- Fe3Ni(310) surface (P4/mmm): r²SCAN surface energy per unit area 2.58 J/m2
- Cs2SrCdI6 (P-3m1): r2SCAN+rVV10 density 4.51 g/cc, cohesive energy per atom 2.87 eV atom⁻¹
- LaYMo2N6 (Pc): r²SCAN atomic volume 12.7 Å³/atom
- LaTh2Os2Ga2 (Immm): r²SCAN enthalpy of formation -0.49 eV atom⁻¹
- boron sulfide (B2S3) (C2): r²SCAN bulk modulus B_0 2 GPa
- MoCrP2 (P-6m2): r²SCAN density 6.18 g/cc, decomposition energy (negative if stable) 95 meV atom⁻¹, cohesive energy per atom 4.52 eV atom⁻¹, Fermi-level density of states 0.32 per eV per atom
- Fr5Sr3PtBi3 (Pmn21): r2SCAN+rVV10 total magnetic moment per atom 0.00 Bohr magnetons per atom
- CuTaF8 (Cmcm): r2SCAN+rVV10 enthalpy of formation -2.74 eV atom⁻¹
- NbV3Cr4Al4(10-10) surface (P-3m1): r²SCAN vacuum work function 4.42 eV
- In4Sn3O12 (R3): r²SCAN bulk modulus B_0 185 GPa
- ZnAl2SnO5 (P21): r2SCAN+rVV10 total magnetic moment per atom 0.00 Bohr magnetons per atom
- Zr3MoN5 (Cmcm): r²SCAN atomic volume 11.8 Å³/atom
- YFe2BeSi (I4mm): r²SCAN largest atomic magnetic moment 2.37 μ_B, μ_0M_s 0.00 T, spin polarization ratio at the Fermi energy (absolute value) 0.00 %, E(lowest non-FM order) − E(FM) -15 meV per magnetic atom
- Sr2TeO5 (Pnma): r²SCAN atomic volume 14.8 Å³/atom
- CuCdO2 (Cmme): r2SCAN+U largest atomic magnetic moment 0.59 μ_B, μ_0M_s 0.00 T, E(lowest non-FM order) − E(FM) -138 meV per magnetic atom
- Ba2Cl3F13 (R-3): r²SCAN total magnetic moment per atom 0.00 Bohr magnetons per atom
- VPd2 (Pnma): r²SCAN enthalpy of formation -0.28 eV atom⁻¹
- YSi5 (P2/m): r²SCAN enthalpy of formation -0.28 eV atom⁻¹
- Nb3V2Mn7(02-21) surface (R3m): r²SCAN surface energy per unit area 2.34 J/m2
- Cr2Mn(11-20) surface (P-3m1): r2SCAN+rVV10 surface energy per unit area 2.05 J/m2
- CuAlSeS (Pna21): HSE enthalpy of formation -0.89 eV atom⁻¹
- W11Pt (Pmma), ISPIN = 1: r²SCAN density 19.31 g/cc, cohesive energy per atom 7.72 eV atom⁻¹, Fermi-level density of states 0.587 per eV per atom
- SrAlC2 (C2/m): r²SCAN enthalpy of formation -0.09 eV atom⁻¹
- Cr2Ge3O10 (Cm): r2SCAN+U+rVV10 bulk modulus B_0 259 GPa
- LiMnFeO3 (Cm): r2SCAN+U density 3.92 g/cc, decomposition energy (negative if stable) 32 meV atom⁻¹
- AsP (P213): r²SCAN density 4.03 g/cc, cohesive energy per atom 3.04 eV atom⁻¹
- CuPdTe3 (P4/nmm): r2SCAN+rVV10 density 7.70 g/cc, decomposition energy (negative if stable) 126 meV atom⁻¹, cohesive energy per atom 3.33 eV atom⁻¹, Fermi-level density of states 0.48 per eV per atom
- Sr2ZnGeS5 (Pbca): r²SCAN computed band-gap energy 2.65 eV
- Sn2IrO6 (Cmmm): r2SCAN+rVV10 density 8.41 g/cc, decomposition energy (negative if stable) 50 meV atom⁻¹, cohesive energy per atom 5.09 eV atom⁻¹, Fermi-level density of states 0.13 per eV per atom
- Y2AgNiO5 (P3): r2SCAN+U density 5.88 g/cc, decomposition energy (negative if stable) 63 meV atom⁻¹, Fermi-level density of states 0.10 per eV per atom
- Ni2PtO4 (Pbam): r2SCAN+U density 8.46 g/cc, decomposition energy (negative if stable) 21 meV atom⁻¹
- Au2SnMoS6 (P21/m): r2SCAN+rVV10 largest atomic magnetic moment 0.73 μ_B, μ_0M_s 0.00 T, spin polarization ratio at the Fermi energy (absolute value) 0.00 %